Computed values

According to MACE-MPA-0 (machine-learned potential), Ag3Pd3Sn2 (space group Pm) (remark: doubtful: it relaxed to a cell whose proportions differ from the given one's by over 8%) has a lowest zone-centre optic mode frequency (negative when imaginary) of 26.49 cm⁻¹. At the HSE06 hybrid DFT level, In2AlAs3 (space group I-4m2) (lattice fixed to that of In2AlP3) shows a theoretical band gap of 1.65 eV. At the DFT (PBE) level, a sheet of WS2 (+6% uniaxial strain along a shortest lattice vector, other dimensions held) shows a near-Fermi-level density of states (DOS, window half-width ≈ 0.2 eV) of 0.372 states/eV per atom, a strain energy per atom of 28.41 meV per atom and an in-plane uniaxial stress (+ tensile, − compressive) of 4.622 N/m. At the SevenNet-l3i5 (machine-learned potential) level, Cr2CoTl (space group Fm-3m) shows a bulk elastic modulus of 152 GPa. At the GW (G0W0 from PBE) level, calcite-type AlBO3 shows a theoretical band gap of 8.54 eV. According to TPSS, Cd2HgZnS4 (space group P3m1) has a hole eff. mass (directional harmonic avg.) of 0.311 mₑ. At the DFT (PBE) level, InAl3N4 (space group Pm) shows an average distance from the Al site to its 4 nearest neighbors of 1.931 Å. According to DFT (PBEsol), MgZnO2 (space group R-3m) (uniaxial strain ∥ [0001]: +2%) has an a-axis length of 2.989 Å, a lattice parameter c of 29.93 Å, a calculated density of 5.236 g/cm^3, an average nearest-neighbor distance of 2.121 Å, a min. Mg–1NN distance of 2.105 Å and a maximum distance from Mg to its first-shell neighbors of 2.121 Å.